Relaxed structures from a DFT study of Cu on Ga's site at the Ga core of the Frank partial of vacancy type in GaAs (F-43m)

They can include metastable forms and reference structures, such as a clean host or a free molecule. Learned potentials proposed many of the starting structures, and made any amorphous part.

The defect in the dipole's cell (As308CuGa307, charge -2), relaxed in r2SCAN:
616
Lattice="21.3215 -21.2769 -1.8854 20.0624 21.2769 1.9412 0 0 16.0337" pbc="T T T"
Ga 29.52 -1.726 -0.1
Ga 26.289 -11.029 0.029
As 26.296 -8.577 0.033
Ga 28.549 -7.609 0.018
As 33.06 -7.444 0.018
Ga 7.865 -6.637 0.044
Ga 35.267 -6.262 0.048
As 28.55 -5.213 0.044
Ga 24.023 -4.532 0.039
As 7.915 -4.166 0.032
As 35.275 -3.738 0.041
Ga 10.28 -3.613 -0.032
Ga 3.351 -2.953 0.03
As 24.078 -2.101 0.037
Ga 19.588 -1.179 0.048
Ga 26.332 -1.212 0.034
As 3.494 -0.467 0.042
As 37.7 -0.357 0.047
As 19.098 -18.344 0.09
Ga 21.484 -17.578 0.093
As 21.579 -15.115 0.072
Ga 23.936 -14.332 0.06
Ga 16.936 -14.104 0.077
As 23.969 -11.871 0.05
As 16.998 -11.637 0.07
Ga 19.344 -10.946 0.065
Ga 12.427 -10.403 0.077
As 19.381 -8.497 0.063
As 12.446 -7.946 0.089
Ga 21.704 -7.745 0.052
Ga 14.816 -7.388 0.059
As 21.716 -5.303 0.051
As 14.852 -4.956 0.061
Ga 17.201 -4.326 0.064
Ga 30.589 -3.85 0.074
Ga 37.629 -2.855 0.052
As 17.262 -1.908 0.083
Ga 12.709 -0.595 0.095
Ga 14.964 2.113 0.215
As 12.607 1.736 0.87
Ga 9.475 7.575 1.784
As 7.359 6.189 1.937
As 14.096 7.65 1.922
As 9.532 10.032 1.871
As 16.309 11.022 1.948
Ga 11.683 11.346 1.905
Ga 27.459 -14.285 2.035
As 27.475 -11.787 2.04
Ga 29.692 -10.625 2.017
As 29.772 -8.171 2.036
Ga 25.157 -7.757 2.04
Ga 31.907 -6.791 2.046
As 25.16 -5.311 2.043
Ga 27.424 -4.38 2.03
As 4.504 -3.83 2.032
Ga 6.893 -3.162 2.034
As 27.717 -1.95 2.039
Ga 22.987 -1.252 2.044
As 7.172 -0.648 2.023
As 34.056 -0.318 2.04
Ga 4.811 0.322 2.021
Ga 38.941 0.452 2.049
Ga 31.844 0.968 2.015
As 22.993 1.178 2.045
Ga 25.307 1.949 2.029
As 4.967 2.823 2.01
As 32.143 3.46 2.018
Ga 7.375 3.614 2.017
Ga 34.524 4.02 2.022
As 25.299 4.36 2.025
As 18.543 4.519 2.043
Ga 27.646 4.921 2.02
Ga 20.835 5.295 2.022
As 34.643 6.512 2.012
As 27.721 7.359 2.007
As 20.848 7.739 1.992
Ga 30.098 7.86 2.007
Ga 23.162 8.48 1.996
Ga 16.342 8.58 1.962
As 30.122 10.321 1.999
As 23.186 10.926 1.983
Ga 25.526 11.607 1.99
Ga 18.614 11.864 1.964
As 25.561 14.057 1.979
As 18.637 14.321 1.954
Ga 20.975 15.106 1.966
As 21.044 17.566 1.957
As 22.675 -18.405 2.102
Ga 17.924 -17.495 2.094
As 25.116 -15.145 2.067
As 18.056 -15.014 2.081
Ga 20.417 -14.276 2.078
As 20.477 -11.813 2.068
As 13.543 -11.339 2.071
Ga 22.815 -11.038 2.056
Ga 15.895 -10.717 2.074
As 22.844 -8.583 2.053
As 15.922 -8.266 2.075
As 8.958 -7.564 2.055
Ga 18.27 -7.621 2.067
Ga 11.308 -6.961 2.064
As 18.298 -5.185 2.071
As 11.326 -4.477 2.07
Ga 20.616 -4.453 2.057
As 31.914 -4.296 2.059
Ga 13.737 -4.114 2.066
Ga 34.06 -2.949 2.05
As 20.679 -2.016 2.063
As 13.713 -1.718 2.073
Ga 16.095 -1.078 2.074
As 16.264 1.314 2.091
Ga 18.535 2.087 2.058
Ga 14.001 5.257 2.126
As 11.574 4.745 2.533
As 12.752 1.498 3.386
As 10.85 6.881 3.66
Ga 12.898 8.279 3.901
As 12.891 10.71 3.916
Ga 15.131 11.769 3.95
As 15.148 14.246 3.939
As 17.503 17.597 3.944
As 19.964 20.878 3.948
Ga 26.277 -11.033 4.045
As 26.287 -8.578 4.047
As 12.447 -7.937 4.045
Ga 28.523 -7.578 4.027
As 33.088 -7.488 4.042
As 28.513 -5.186 4.038
Ga 24.021 -4.54 4.049
Ga 30.564 -3.859 4.041
As 35.295 -3.744 4.049
Ga 3.35 -2.956 4.029
Ga 29.497 -1.707 4.01
Ga 26.364 -1.258 4.044
As 3.498 -0.472 4
Ga 1.156 0.398 3.996
As 30.523 0.482 4.037
Ga 35.345 0.503 4.035
As 26.39 1.133 4.048
Ga 15.052 2.108 4.029
As 8.556 2.617 4.045
As 35.607 3.04 4.031
Ga 3.745 3.655 3.996
As 28.728 4.107 4.046
As 21.917 4.451 4.038
Ga 31.115 4.463 4.038
Ga 24.224 5.193 4.042
Ga 17.44 5.341 4.047
As 31.203 6.928 4.017
Ga 33.565 7.475 4.019
As 24.27 7.626 4.002
As 17.442 7.775 3.988
Ga 26.611 8.274 3.99
Ga 19.739 8.581 3.999
As 26.64 10.711 3.988
As 19.749 11.032 3.976
Ga 29.014 11.25 4
Ga 22.074 11.798 3.984
As 22.118 14.257 3.973
Ga 24.471 14.973 3.984
Ga 17.464 15.128 3.954
Ga 19.868 18.4 3.956
As 19.099 -18.345 4.102
Ga 21.485 -17.582 4.107
As 21.577 -15.119 4.085
Ga 23.933 -14.337 4.075
Ga 16.935 -14.11 4.083
As 23.961 -11.874 4.063
As 16.997 -11.643 4.075
Ga 19.344 -10.949 4.073
Ga 12.433 -10.393 4.06
As 19.381 -8.5 4.07
Ga 21.706 -7.751 4.06
Ga 14.812 -7.37 4.085
Ga 7.858 -6.633 4.059
Ga 35.28 -6.271 4.057
As 21.716 -5.309 4.061
As 14.84 -4.933 4.094
Ga 17.193 -4.325 4.077
As 7.901 -4.159 4.063
Ga 37.641 -2.854 4.062
As 24.087 -2.108 4.054
As 17.241 -1.906 4.067
Ga 19.555 -1.169 4.056
Ga 12.717 -0.787 4.135
As 37.704 -0.357 4.053
Ga 8.249 0.115 4.148
As 19.566 1.263 4.092
Ga 21.87 2.013 4.05
As 15.176 4.502 4.088
Ga 10.27 -3.638 4.176
Ga 11.034 3.092 4.249
As 10.356 -1.219 4.815
Ga 28.604 1.811 4.806
Ga 9.562 7.326 5.787
As 9.605 9.866 5.831
As 7.348 6.147 5.901
As 13.993 7.525 5.939
Ga 11.694 11.3 5.926
Ga 27.493 -14.306 6.048
As 27.49 -11.803 6.036
Ga 29.722 -10.669 5.954
As 29.784 -8.2 5.998
Ga 31.905 -6.789 6.032
Ga 27.424 -4.372 6.043
As 31.914 -4.29 6.026
As 4.468 -3.845 6.042
Ga 34.076 -2.966 6.05
As 27.736 -1.945 6.037
As 34.119 -0.349 6.048
Ga 4.663 0.342 6.03
Ga 31.909 0.845 6.048
Ga 25.227 1.908 6.045
As 4.95 2.824 6
As 32.142 3.396 6.032
Ga 7.376 3.603 6.018
Ga 34.51 4.011 6.035
As 25.337 4.342 6.028
Ga 27.669 5.05 6.03
Ga 20.819 5.285 6.048
As 34.641 6.503 6.026
As 27.707 7.453 6.013
As 20.86 7.731 6
Ga 30.102 7.878 6.015
Ga 16.252 8.513 5.981
Ga 23.171 8.482 6.006
As 30.129 10.335 6.007
As 23.187 10.926 5.99
As 16.282 10.977 5.962
Ga 25.531 11.589 5.996
Ga 18.591 11.842 5.975
As 25.561 14.043 5.99
As 18.625 14.306 5.964
Ga 20.966 15.098 5.973
As 21.04 17.561 5.962
As 22.686 -18.404 6.115
Ga 17.922 -17.493 6.102
As 25.134 -15.146 6.076
As 18.053 -15.012 6.09
Ga 20.413 -14.275 6.086
As 20.476 -11.812 6.078
As 13.533 -11.317 6.078
Ga 22.811 -11.036 6.068
Ga 15.894 -10.73 6.079
As 22.843 -8.581 6.065
As 15.924 -8.285 6.077
Ga 25.154 -7.752 6.052
As 8.972 -7.569 6.061
Ga 18.269 -7.626 6.076
Ga 11.358 -7.089 6.077
As 25.16 -5.307 6.053
As 18.294 -5.192 6.078
As 11.412 -4.66 6.084
Ga 20.611 -4.459 6.069
Ga 13.749 -4.01 6.102
Ga 6.836 -3.163 6.064
As 20.65 -2.025 6.067
As 13.862 -1.565 6.146
Ga 22.962 -1.264 6.059
Ga 16.215 -1.035 6.096
As 6.923 -0.633 6.083
Ga 38.949 0.45 6.061
As 22.944 1.166 6.054
As 16.066 1.368 6.137
Ga 18.404 2.103 6.087
As 18.515 4.531 6.072
Ga 13.904 5.076 6.074
As 12.11 3.435 6.385
As 10.384 -1.183 7.343
Ga 28.601 1.804 7.282
As 10.705 6.863 7.846
Ga 12.833 8.201 7.941
As 12.874 10.661 7.943
Ga 26.289 -11.03 8.045
As 26.296 -8.577 8.049
Ga 28.549 -7.611 8.014
As 28.551 -5.215 8.016
As 7.915 -4.166 8.049
Ga 30.589 -3.849 8.011
Ga 10.28 -3.613 7.985
Ga 3.351 -2.953 8.048
Ga 26.328 -1.215 8.019
Ga 8.334 0.212 7.963
Ga 1.155 0.4 8.035
As 30.52 0.471 8.045
As 26.382 1.166 8.047
As 8.586 2.824 8.046
As 35.607 3.038 8.04
Ga 3.765 3.656 8.005
As 28.728 4.11 8.017
As 21.93 4.441 8.045
Ga 31.114 4.469 8.021
Ga 24.235 5.185 8.024
As 31.204 6.933 8.019
Ga 33.562 7.491 8.024
As 24.27 7.621 8.013
As 17.45 7.777 7.982
Ga 26.608 8.275 8.032
Ga 19.745 8.58 7.994
As 26.637 10.711 8.011
As 19.749 11.03 7.981
Ga 29.009 11.25 8.009
Ga 15.111 11.755 7.959
Ga 22.073 11.794 7.991
As 15.142 14.24 7.956
As 22.109 14.25 7.981
Ga 24.458 14.961 7.988
Ga 17.46 15.126 7.966
As 17.504 17.598 7.959
Ga 19.874 18.403 7.967
As 19.989 20.881 7.957
As 19.098 -18.344 8.108
Ga 21.484 -17.578 8.11
As 21.578 -15.115 8.089
Ga 23.936 -14.332 8.077
Ga 16.938 -14.102 8.094
As 23.969 -11.871 8.067
As 16.999 -11.636 8.087
Ga 19.345 -10.945 8.082
Ga 12.429 -10.4 8.094
As 19.381 -8.496 8.08
As 12.447 -7.944 8.106
Ga 21.705 -7.744 8.07
Ga 14.817 -7.386 8.077
As 33.059 -7.445 8.063
Ga 7.865 -6.637 8.06
Ga 35.267 -6.262 8.071
As 21.716 -5.303 8.072
As 14.853 -4.955 8.079
Ga 24.023 -4.532 8.06
Ga 17.202 -4.325 8.087
As 35.275 -3.738 8.074
Ga 37.629 -2.855 8.075
As 24.073 -2.101 8.059
As 17.263 -1.907 8.113
Ga 19.588 -1.177 8.106
Ga 12.708 -0.595 8.114
As 3.494 -0.468 8.059
As 37.7 -0.358 8.067
Ga 35.339 0.502 8.067
As 19.584 1.255 8.06
Ga 21.892 2 8.08
As 15.116 4.519 8.118
Ga 17.395 5.345 8.082
Ga 29.511 -1.729 8.179
Ga 14.964 2.115 8.235
Ga 10.736 4.36 8.164
As 12.606 1.736 8.889
Ga 9.475 7.575 9.807
As 27.697 -1.964 9.933
As 14.096 7.651 9.944
As 9.532 10.032 9.896
Ga 11.683 11.345 9.935
Ga 29.686 -10.605 10.035
Ga 27.423 -4.384 10.004
As 4.505 -3.831 10.05
As 7.172 -0.648 10.04
Ga 4.811 0.322 10.038
As 4.967 2.823 10.027
As 32.145 3.469 10.042
Ga 7.375 3.613 10.035
Ga 34.525 4.024 10.041
As 25.304 4.354 10.042
Ga 27.642 4.932 10.039
Ga 20.838 5.296 10.047
As 7.359 6.188 9.957
As 34.645 6.515 10.03
As 27.723 7.369 10.019
As 20.849 7.739 10.01
Ga 30.1 7.867 10.024
Ga 23.163 8.48 10.014
Ga 16.342 8.58 9.981
As 30.123 10.326 10.015
As 23.187 10.926 9.999
As 16.309 11.023 9.968
Ga 25.527 11.607 10.006
Ga 18.614 11.864 9.982
As 25.562 14.056 9.994
As 18.637 14.321 9.973
Ga 20.975 15.106 9.984
As 21.044 17.566 9.977
As 22.675 -18.404 10.119
Ga 17.924 -17.493 10.111
As 25.116 -15.143 10.084
As 18.057 -15.013 10.098
Ga 20.417 -14.274 10.095
Ga 27.458 -14.279 10.052
As 20.478 -11.812 10.085
As 27.473 -11.78 10.058
As 13.549 -11.329 10.088
Ga 22.815 -11.036 10.073
Ga 15.9 -10.71 10.091
As 22.845 -8.582 10.07
As 15.928 -8.26 10.092
As 29.755 -8.146 10.053
Ga 25.154 -7.744 10.054
As 8.959 -7.562 10.072
Ga 18.277 -7.615 10.086
Ga 11.309 -6.96 10.081
Ga 31.878 -6.746 10.069
As 25.154 -5.304 10.063
As 18.308 -5.18 10.089
As 11.326 -4.476 10.087
Ga 20.626 -4.442 10.087
As 31.851 -4.242 10.076
Ga 13.737 -4.113 10.084
Ga 6.894 -3.162 10.051
Ga 34.027 -2.943 10.068
As 20.737 -2.009 10.093
As 13.713 -1.718 10.093
Ga 16.095 -1.078 10.101
As 34.042 -0.31 10.06
Ga 38.94 0.452 10.069
Ga 31.824 0.981 10.067
As 23.028 1.164 10.072
As 16.265 1.315 10.11
Ga 25.353 1.937 10.132
Ga 18.538 2.087 10.084
As 18.545 4.52 10.062
Ga 14.001 5.258 10.146
Ga 23.081 -1.277 10.157
As 11.575 4.744 10.555
As 12.751 1.499 11.403
As 10.851 6.883 11.681
Ga 12.898 8.28 11.924
As 12.891 10.712 11.943
Ga 28.505 -7.54 12.044
Ga 3.351 -2.956 12.045
Ga 29.264 -1.63 12.038
As 3.499 -0.472 12.017
Ga 1.157 0.399 12.013
Ga 15.051 2.108 12.046
As 35.607 3.042 12.049
Ga 3.745 3.657 12.013
As 31.212 6.948 12.033
Ga 33.573 7.487 12.037
As 24.272 7.625 12.019
As 17.443 7.776 12.005
Ga 26.611 8.277 12.005
Ga 19.741 8.582 12.016
As 26.641 10.714 12.004
As 19.75 11.033 11.993
Ga 29.015 11.253 12.017
Ga 15.131 11.771 11.97
Ga 22.076 11.798 12.001
As 15.146 14.248 11.962
As 22.12 14.256 11.99
Ga 24.473 14.972 12
Ga 17.462 15.128 11.974
As 17.5 17.598 11.967
Ga 19.866 18.4 11.975
As 19.964 20.878 11.966
As 19.099 -18.345 12.118
Ga 21.485 -17.581 12.124
As 21.577 -15.117 12.102
Ga 23.933 -14.334 12.092
Ga 16.937 -14.106 12.099
As 23.961 -11.871 12.08
As 17.001 -11.639 12.092
Ga 26.275 -11.022 12.062
Ga 19.347 -10.944 12.09
Ga 12.435 -10.388 12.077
As 26.281 -8.567 12.064
As 19.388 -8.495 12.087
As 12.449 -7.932 12.062
Ga 21.714 -7.739 12.077
As 33.067 -7.461 12.059
Ga 14.816 -7.366 12.102
Ga 7.858 -6.633 12.076
Ga 35.268 -6.261 12.074
As 21.74 -5.301 12.078
As 28.487 -5.145 12.054
As 14.844 -4.93 12.111
Ga 24.029 -4.449 12.066
Ga 17.198 -4.322 12.094
As 7.901 -4.159 12.08
Ga 30.483 -3.732 12.056
As 35.273 -3.736 12.066
Ga 37.626 -2.854 12.079
As 24.369 -2.061 12.071
As 17.259 -1.904 12.084
Cu 26.68 -1.323 12.052
Ga 19.581 -1.175 12.074
As 37.699 -0.356 12.07
As 30.472 0.499 12.059
Ga 35.339 0.504 12.053
As 26.415 1.009 12.071
As 19.579 1.259 12.108
Ga 21.891 2.001 12.066
As 8.555 2.617 12.063
As 28.739 4.153 12.062
As 21.926 4.444 12.054
As 15.177 4.501 12.106
Ga 31.122 4.487 12.055
Ga 24.234 5.19 12.06
Ga 17.441 5.342 12.064
Ga 10.27 -3.638 12.193
Ga 12.713 -0.787 12.151
Ga 8.248 0.116 12.165
Ga 11.033 3.09 12.268
As 10.354 -1.219 12.832
Ga 28.549 1.862 12.777
Ga 9.558 7.337 13.804
As 9.597 9.883 13.849
As 7.347 6.152 13.918
Ga 11.684 11.322 13.942
Ga 29.715 -10.648 13.971
As 29.768 -8.173 14.015
Ga 31.876 -6.743 14.042
As 31.851 -4.237 14.042
Ga 23.057 -1.292 13.98
Ga 4.664 0.343 14.047
Ga 31.889 0.861 14.037
Ga 25.261 1.884 13.993
As 4.95 2.825 14.016
As 32.142 3.408 14.043
Ga 7.375 3.606 14.034
As 25.343 4.33 14.044
Ga 27.663 5.066 14.047
As 34.644 6.509 14.043
As 13.996 7.522 13.956
As 27.708 7.466 14.033
As 20.862 7.731 14.016
Ga 30.103 7.885 14.032
Ga 16.254 8.513 13.998
Ga 23.173 8.481 14.021
As 30.131 10.341 14.025
As 23.189 10.925 14.007
As 16.284 10.977 13.979
Ga 25.533 11.587 14.014
Ga 18.593 11.842 13.992
As 25.562 14.042 14.008
As 18.627 14.305 13.981
Ga 20.967 15.098 13.989
As 21.041 17.561 13.979
As 22.687 -18.403 14.131
Ga 17.921 -17.493 14.118
As 25.134 -15.143 14.092
As 18.054 -15.011 14.107
Ga 20.413 -14.274 14.103
Ga 27.492 -14.3 14.064
As 20.476 -11.811 14.095
As 27.488 -11.796 14.052
As 13.535 -11.315 14.095
Ga 22.811 -11.033 14.085
Ga 15.895 -10.727 14.096
As 22.844 -8.579 14.083
As 15.927 -8.282 14.093
Ga 25.151 -7.739 14.072
As 8.972 -7.569 14.078
Ga 18.273 -7.622 14.091
Ga 11.358 -7.088 14.094
As 25.154 -5.3 14.066
As 18.302 -5.189 14.093
As 11.412 -4.66 14.101
Ga 20.62 -4.451 14.073
Ga 27.421 -4.375 14.1
Ga 13.75 -4.009 14.117
As 4.469 -3.846 14.058
Ga 6.836 -3.163 14.081
Ga 34.042 -2.959 14.066
As 20.709 -2.02 14.07
Ga 16.214 -1.036 14.103
As 6.923 -0.633 14.101
As 34.102 -0.341 14.061
Ga 38.949 0.45 14.075
As 22.969 1.149 14.062
Ga 18.406 2.101 14.093
Ga 34.509 4.016 14.05
As 18.517 4.531 14.087
Ga 13.903 5.073 14.091
Ga 20.822 5.284 14.056
As 27.716 -1.96 14.171
As 13.861 -1.565 14.159
As 16.067 1.367 14.151
As 12.111 3.43 14.403
Ga 28.606 1.823 15.258
As 10.384 -1.182 15.359
As 10.705 6.864 15.859
As 12.875 10.663 15.95
Ga 8.334 0.212 15.98
As 30.514 0.479 16.041
As 26.389 1.167 16.044
Ga 3.765 3.658 16.022
As 28.727 4.118 16.029
Ga 31.113 4.473 16.033
Ga 24.236 5.184 16.025
As 31.205 6.936 16.035
Ga 33.564 7.493 16.04
As 24.269 7.62 16.031
As 17.451 7.776 15.998
Ga 12.833 8.203 15.952
Ga 19.746 8.58 16.008
As 26.637 10.711 16.031
As 19.751 11.029 15.998
Ga 29.009 11.25 16.028
Ga 15.111 11.756 15.973
Ga 22.074 11.794 16.007
As 15.14 14.242 15.967
As 22.11 14.249 15.997
Ga 24.459 14.961 16.005
Ga 17.459 15.126 15.98
As 17.502 17.598 15.971
Ga 19.873 18.403 15.981
As 19.988 20.882 15.973
Ga 1.155 0.401 16.051
Ga 35.339 0.502 16.072
As 19.581 1.254 16.067
Ga 21.888 2 16.056
As 8.585 2.825 16.062
As 35.606 3.038 16.054
As 21.93 4.441 16.055
As 15.118 4.517 16.133
Ga 17.396 5.344 16.094
Ga 26.608 8.276 16.053
Ga 10.734 4.36 16.175
